O/Pt(111) with 11.2 O atoms nm⁻² adsorbed on the originally clean surface, reaction H2O(g) → O(surface) + H2(g), cell area 0.80 nm² | RPBE//r2SCAN+rVV10 (remark: r2SCAN+rVV10 missed its lab check; a rebuilt layer, which a real surface needn't reach; r2SCAN+rVV10's magnetism here may be an artefact) | mean reaction energy (from zero up to this coverage) 1.88 eV
additional N atom in a-Ta36Si14N50, averaged over cells, 50% occupancy of the most stable site in equilibrium with ideal N2 gas | PBEsol on rescaled r2SCAN geometries (remark: not checked against measurements; the glass itself settled at a site, which makes this unsure; a cell of the glass isn't fully settled; a learned potential made the glass) | log10 of the gas pressure in bar (25 °C) -47.3 | log10 of the gas pressure in bar (100 °C) -35.9 | log10 of the gas pressure in bar (400 °C) -15.8
NbBe12 [I4/mmm, #139], r2SCAN-relaxed structure | PBEsol | mean Fermi velocity 6.71 ×10⁵ m/s
an isolated pair of neutral Lu and Bi atoms, lowest electronic state found | scalar-relativistic r2SCAN | highest occupied orbital energy (1.6 Å apart) -4.52 eV | highest occupied orbital energy (1.8 Å apart) -4.60 eV | highest occupied orbital energy (2 Å apart) -4.76 eV | highest occupied orbital energy (2.2 Å apart) -4.80 eV | highest occupied orbital energy (2.4 Å apart) -4.43 eV | highest occupied orbital energy (2.6 Å apart) -4.17 eV
seventh transition state in the aqueous cleavage of the Si-N bond of Si(NH2)3-N(SiH3)2 (a cluster model of silicon nitride) by water (helped by HF), 3 further explicit waters, etchant at 1 mol/L, associative path; at this point: Si-N breaks | ωB97M-V/SMD//B3LYP-D4 | Si-N Wiberg bond order (bond to the leaving group) 0.18 | intrinsic atomic orbital charge on the central Si 1.75 e | intrinsic atomic orbital charge on the leaving N -1.14 e
WC [P-6m2, #187], freestanding 0.99-nm-thick (0001)-oriented thin film, conduction along [1-100] at 300 K, 7 layers of atoms, each face ending in tungsten | RPBE on rescaled r2SCAN geometries (remark: not checked against measurements) | ballistic conductance per width (Fermi level shifted by -0.2 eV) 6.88 G₀/nm | ballistic conductance per width (Fermi level shifted by -0.1 eV) 6.69 G₀/nm | ballistic conductance per width (Fermi level shifted by +0.1 eV) 5.72 G₀/nm | ballistic conductance per width (Fermi level shifted by +0.2 eV) 5.09 G₀/nm
zircon-type HfSiO4, pair made of a H interstitial and a H interstitial (H_i–H_i), -1 charge state, S = 1/2, symmetry close to C2 | DD-PBE0 on HSE06 geometries (remark: this charge is never the stable one) | net spin on all the H atoms 0.66 electrons | net spin on all the Hf atoms 0.02 electrons | net spin on all the O atoms 0.26 electrons | net spin on all the Si atoms 0.07 electrons
α-quartz SiO2 [P3221], Ir on Si's site | r2SCAN with HSE06 band edges (remark: spin-orbit coupling matters here, and is left out; less sure for a partly filled d or f shell; an unsure finite-size correction; the host's gap may be too narrow) | transition level above valence band (-1/-2) 6.59 eV | transition level below conduction band (-1/-2) 1.21 eV
amorphous 1:1:2 indium-gallium-zinc oxide, Zn atom (bonded to 4 O; 2.75 Å from the defect) at an O vacancy (charge +2; the missing O was bonded to 1 In, 1 Ga and 2 Zn; nearest metals Zn at 2.4 Å, In at 2.5 Å, Zn at 2.7 Å, Zn at 2.9 Å and Ga at 3.0 Å) | LAK on r2SCAN geometries (remark: such values missed their lab check; a learned potential made the glass; includes a lasting rearrangement of the glass) | quadrupole coupling C_Q of ⁶⁷Zn 35.6 MHz
gas-phase dissociative electron attachment e⁻ + LaCl3(NCMe) → LaCl2(NCMe)⁻ + Cl, NCMe: acetonitrile | r2SCAN-D4//ωB97X-D3(BJ) (remark: not checked against measurements) | thermochemical threshold energy at 0 K 3.13 eV
a-InGaZnO4 model prepared by cooling at 3 K/ps, O atom (bonded to 3 Ga; 2.74 Å from the defect) at interstitial H (charge +1; as a hydroxyl; nearest metals Ga at 2.3 Å, In at 2.5 Å, In at 2.8 Å, In at 3.1 Å and Zn at 3.2 Å) | HSE06 on r2SCAN geometries (remark: such values missed their lab check; a learned potential made the glass) | quadrupole coupling C_Q of ¹⁷O 5.48 MHz
bare Rh(111), ordered monolayer of the phosphonic acid C12H27O3P (R-PO(OH)2 → RPO3H* + ½ H2, R = dodecyl), 4.6 molecules per nm², 2 per cell | BEEF-vdW on rev-vdW-DF2 geometries (remark: not checked against measurements) | reaction energy per molecule (from the uncoated surface and the gas, negative if favourable) -1.70 eV | work function of the uncoated surface 5.36 eV
aqueous [CoCl6]³⁻, octahedral, singlet | B3LYP-D4/C-PCM with 12 explicit outer waters (remark: a closed shell was kept, though an open one is lower; a species often fell apart among outer waters) | mean bond length from Co to Cl 2.316 Å | number of hydrogen bonds donated to the outer waters 0.00 | number of hydrogen bonds accepted from the outer waters 12
solid Ni(C10H20N3S2)2 (C10H20N3S2 has SMILES CCN(CC)C(=S)N=C([S-])N(CC)CC), molecular crystal, SG P-1, 2 f.u./primitive cell | r2SCAN+rVV10//rev-vdW-DF2 (remark: the same calculation in rev-vdW-DF2 missed its lab check on differences between like compounds; melting and decomposition are ignored; a very soft mode may overstate the entropy and pressure) | log10 of the vapor pressure in Pa (25 °C) -17.4 | log10 of the vapor pressure in Pa (275 °C) 0.2 | log10 of the vapor pressure in Pa (325 °C) 1.9 | log10 of the vapor pressure in Pa (375 °C) 3.4 | sublimation temperature at a vapor pressure of 1 Torr 605 K
gas-phase dissociative ionization e⁻ + Rh(allyl)3 → Rh(allyl)2 + allyl⁺ + 2 e⁻ | PBE0-D3(BJ)//ωB97X-D3(BJ) (remark: not checked against measurements) | thermochemical threshold energy at 0 K 10.14 eV
amorphous indium zinc oxide with an atomic In:Zn ratio of 1:3, Zn atom (neighbours O at 1.87, 1.95 and 2.02 Å; H at 1.64 Å; nearest metal Zn at 2.75 Å; 1.64 Å from the defect) at an O vacancy holding one H (charge +1; as H on metal; the missing O was bonded to 4 Zn; nearest metals Zn at 1.7 Å, Zn at 2.0 Å, Zn at 2.4 Å, Zn at 2.6 Å and Zn at 3.4 Å) | LAK ΔSCF on r2SCAN geometries (remark: not checked against measurements; a learned potential made the glass; includes a lasting rearrangement of the glass; without the cell's charged background, about 0.2 eV higher per unit of positive charge) | core-level Zn 2p binding-energy shift (relative to its element's mean in the defect-free film) 0.02 eV